The (001) surface of Fe2Al3 in I4/mmm was studied in the study of adsorption in BEEF-vdW (on RPBE's structures), where its standard deviation of the hydrogen adsorption energy over the BEEF-vdW ensemble equals 0.14 eV, its standard deviation of the nitrogen adsorption energy over the BEEF-vdW ensemble equals 0.29 eV and its spread of the difference between the H* and N* binding energies across the BEEF-vdW ensemble equals 0.24 eV.
Within the study of adsorption in BEEF-vdW (on RPBE's structures), the AlB2-type titanium diboride (101̄1) surface is found to have a standard deviation of the hydrogen adsorption energy over the BEEF-vdW ensemble of 0.07 eV.
Within the study of adsorption in BEEF-vdW (on RPBE's structures), the (10-10) surface of Zr5CuBi3 in P63/mcm is found to have a standard deviation of the hydrogen adsorption energy over the BEEF-vdW ensemble of 0.08 eV.
the HfTaB₂ (001) surface in Amm2 was studied in the study of adsorption in BEEF-vdW (on RPBE's structures), where its standard deviation of the hydrogen adsorption energy over the BEEF-vdW ensemble equals 0.09 eV.
Within the study of adsorption in BEEF-vdW (on RPBE's structures), the WReB (131) surface in Fmmm is found to have a standard deviation of the hydrogen adsorption energy over the BEEF-vdW ensemble of 0.07 eV, a standard deviation σ_BEEF of the binding energy of adsorbed CO of 0.15 eV and a BEEF-vdW ensemble uncertainty in the adsorption energy difference between H and CO of 0.09 eV.
Within the study of adsorption in BEEF-vdW (on RPBE's structures), the (001) surface of Cu2CdSnTe4 in I-42m is found to have a standard deviation of the hydrogen adsorption energy over the BEEF-vdW ensemble of 0.17 eV, a standard deviation of the sulfur adsorption energy over the BEEF-vdW ensemble of 0.09 eV and a spread of the difference between the H* and S* binding energies across the BEEF-vdW ensemble of 0.11 eV.
Within the study of adsorption in BEEF-vdW (on RPBE's structures), the CoNiSb₂ (202̄1) surface in P3̄m1 is found to have a standard deviation of the hydrogen adsorption energy over the BEEF-vdW ensemble of 0.10 eV, a standard deviation of the oxygen adsorption energy over the BEEF-vdW ensemble of 0.34 eV and a spread of the difference between the H* and O* binding energies across the BEEF-vdW ensemble of 0.30 eV.
the UMn (110) surface in Fd3̄m was studied in the study of adsorption in BEEF-vdW (on RPBE's structures), where its standard deviation of the hydrogen adsorption energy over the BEEF-vdW ensemble equals 0.09 eV, its standard deviation σ_BEEF of the binding energy of adsorbed CH₃ equals 0.16 eV and its BEEF-vdW ensemble uncertainty in the adsorption energy difference between H and CH₃ equals 0.09 eV.
Within the study of adsorption in BEEF-vdW (on RPBE's structures), the TaTc (110) surface in Pm3̄m is found to have a standard deviation of the hydrogen adsorption energy over the BEEF-vdW ensemble of 0.06 eV.
the Zr₅S₂ (510) surface in C2/c was studied in the study of adsorption in BEEF-vdW (on RPBE's structures), where its standard deviation of the hydrogen adsorption energy over the BEEF-vdW ensemble equals 0.11 eV.
Within the study of adsorption in BEEF-vdW (on RPBE's structures), the B20 TcSi (110) surface is found to have a standard deviation of the hydrogen adsorption energy over the BEEF-vdW ensemble of 0.08 eV, a standard deviation σ_BEEF of the binding energy of adsorbed CO of 0.13 eV and a BEEF-vdW ensemble uncertainty in the adsorption energy difference between H and CO of 0.08 eV.
Within the study of adsorption in BEEF-vdW (on RPBE's structures), the (110) surface of Au2ZrAl in Fm-3m is found to have a standard deviation of the hydrogen adsorption energy over the BEEF-vdW ensemble of 0.08 eV, a standard deviation σ_BEEF of the binding energy of adsorbed CO of 0.12 eV and a BEEF-vdW ensemble uncertainty in the adsorption energy difference between H and CO of 0.11 eV.
the SrNi₂Sb₂ (103) surface in I4/mmm was studied in the study of adsorption in BEEF-vdW (on RPBE's structures), where its standard deviation of the hydrogen adsorption energy over the BEEF-vdW ensemble equals 0.07 eV, its standard deviation of the sulfur adsorption energy over the BEEF-vdW ensemble equals 0.17 eV and its spread of the difference between the H* and S* binding energies across the BEEF-vdW ensemble equals 0.18 eV.
the Ni₂RhS₄ (110) surface in Imma was studied in the study of adsorption in BEEF-vdW (on RPBE's structures), where its standard deviation of the hydrogen adsorption energy over the BEEF-vdW ensemble equals 0.08 eV, its standard deviation of the sulfur adsorption energy over the BEEF-vdW ensemble equals 0.08 eV and its spread of the difference between the H* and S* binding energies across the BEEF-vdW ensemble equals 0.06 eV.
Within the study of adsorption in BEEF-vdW (on RPBE's structures), the (101̄1) surface of AlB₂ (aluminum diboride) in P6/mmm (slab: large) is found to have a standard deviation of the hydrogen adsorption energy over the BEEF-vdW ensemble of 0.13 eV.
the CrB-type niobium monoboride (010) surface was studied in the study of adsorption in BEEF-vdW (on RPBE's structures), where its standard deviation of the hydrogen adsorption energy over the BEEF-vdW ensemble equals 0.09 eV, its standard deviation σ_BEEF of the binding energy of adsorbed OH equals 0.22 eV and its BEEF-vdW ensemble uncertainty in the adsorption energy difference between H and OH equals 0.16 eV.
Within the study of adsorption in BEEF-vdW (on RPBE's structures), the Zr₆Pb₂O (101) surface in P4/mnc is found to have a standard deviation of the hydrogen adsorption energy over the BEEF-vdW ensemble of 0.08 eV.
Within the study of adsorption in BEEF-vdW (on RPBE's structures), the (111) surface of Pd in Fm-3m is found to have a standard deviation of the hydrogen adsorption energy over the BEEF-vdW ensemble of 0.08 eV and a spread of the difference between the H* and S* binding energies across the BEEF-vdW ensemble of 0.16 eV.
the NbSn (100) surface in P2₁3 was studied in the study of adsorption in BEEF-vdW (on RPBE's structures), where its standard deviation of the hydrogen adsorption energy over the BEEF-vdW ensemble equals 0.08 eV, its standard deviation of the nitrogen adsorption energy over the BEEF-vdW ensemble equals 0.19 eV and its spread of the difference between the H* and N* binding energies across the BEEF-vdW ensemble equals 0.16 eV.
Within the study of adsorption in BEEF-vdW (on RPBE's structures), the Hf₃NiSi₃ (001) surface in C2/m is found to have a standard deviation of the hydrogen adsorption energy over the BEEF-vdW ensemble of 0.09 eV, a standard deviation σ_BEEF of the binding energy of adsorbed CO of 0.18 eV and a BEEF-vdW ensemble uncertainty in the adsorption energy difference between H and CO of 0.11 eV.
the BaPt₄Ge₁₂ (310) surface in Im3̄ was studied in the study of adsorption in BEEF-vdW (on RPBE's structures), where its standard deviation of the hydrogen adsorption energy over the BEEF-vdW ensemble equals 0.08 eV, its standard deviation σ_BEEF of the binding energy of adsorbed CO equals 0.14 eV and its BEEF-vdW ensemble uncertainty in the adsorption energy difference between H and CO equals 0.13 eV.
the half-Heusler NbCoSb (110) surface was studied in the study of adsorption in BEEF-vdW (on RPBE's structures), where its standard deviation of the hydrogen adsorption energy over the BEEF-vdW ensemble equals 0.06 eV, its standard deviation σ_BEEF of the binding energy of adsorbed OH equals 0.21 eV and its BEEF-vdW ensemble uncertainty in the adsorption energy difference between H and OH equals 0.18 eV.
the Zr₂Co₂Pb (010) surface in Cmmm was studied in the study of adsorption in BEEF-vdW (on RPBE's structures), where its standard deviation of the hydrogen adsorption energy over the BEEF-vdW ensemble equals 0.05 eV.
the ZrBeB (101̄1) surface in P6̄m2 was studied in the study of adsorption in BEEF-vdW (on RPBE's structures), where its standard deviation of the hydrogen adsorption energy over the BEEF-vdW ensemble equals 0.09 eV, its standard deviation σ_BEEF of the binding energy of adsorbed OH equals 0.27 eV and its BEEF-vdW ensemble uncertainty in the adsorption energy difference between H and OH equals 0.19 eV.
Within the study of adsorption in BEEF-vdW (on RPBE's structures), the (001) surface of TiMoB2 in Amm2 is found to have a standard deviation of the hydrogen adsorption energy over the BEEF-vdW ensemble of 0.09 eV, a standard deviation σ_BEEF of the binding energy of adsorbed CO of 0.25 eV and a BEEF-vdW ensemble uncertainty in the adsorption energy difference between H and CO of 0.26 eV.
The (11-21) surface of SrAu5 in P6/mmm was studied in the study of adsorption in BEEF-vdW (on RPBE's structures), where its standard deviation of the hydrogen adsorption energy over the BEEF-vdW ensemble equals 0.15 eV, its standard deviation σ_BEEF of the binding energy of adsorbed OOH equals 0.46 eV and its BEEF-vdW ensemble uncertainty in the adsorption energy difference between H and OOH equals 0.53 eV.
the Mo₂RuB₂ (101) surface in P4/mnc (slab: large) was studied in the study of adsorption in BEEF-vdW (on RPBE's structures), where its standard deviation of the hydrogen adsorption energy over the BEEF-vdW ensemble equals 0.06 eV.
Within the study of adsorption in BEEF-vdW (on RPBE's structures), the Sc₃ZrO (111) surface in P4/mmm (slab: large) is found to have a standard deviation of the hydrogen adsorption energy over the BEEF-vdW ensemble of 0.10 eV.
Within the study of adsorption in BEEF-vdW (on RPBE's structures), the (001) surface of Ta4MoC4 in I4/m is found to have a standard deviation of the hydrogen adsorption energy over the BEEF-vdW ensemble of 0.08 eV.
Within the study of adsorption in BEEF-vdW (on RPBE's structures), the T2-phase Ta₅GeB₂ (001) surface is found to have a standard deviation of the hydrogen adsorption energy over the BEEF-vdW ensemble of 0.08 eV.
Within the study of adsorption in BEEF-vdW (on RPBE's structures), the Ni₄Ta₂O₉ (0001) surface in P3̄c1 is found to have a standard deviation of the hydrogen adsorption energy over the BEEF-vdW ensemble of 0.14 eV, a standard deviation of the oxygen adsorption energy over the BEEF-vdW ensemble of 0.33 eV and a spread of the difference between the H* and O* binding energies across the BEEF-vdW ensemble of 0.43 eV.
Within the study of adsorption in BEEF-vdW (on RPBE's structures), the NiSi₃ (100) surface in P2₁/m is found to have a standard deviation of the hydrogen adsorption energy over the BEEF-vdW ensemble of 0.13 eV.